First-principles data

amorphous-phase InGaZnO$_4$, Zn atom (neighbours O at 1.99, 1.99 and 2.00 Å; H at 1.59 Å; nearest metal Zn at 2.69 Å; 1.59 Å from the defect) at an O vacancy holding two H (charge 0; as two H on metals; the missing O was bonded to 1 Ga and 3 Zn; nearest metals Zn at 1.7 Å, Zn at 1.9 Å, Zn at 2.5 Å, Ga at 3.1 Å and In at 3.4 Å)
functional: HSE06 on r2SCAN geometries
remark: such values missed their lab check; a learned potential made the glass
quadrupole coupling C_Q of ⁶⁷Zn: -20.7 MHz
field-gradient asymmetry η: 0.25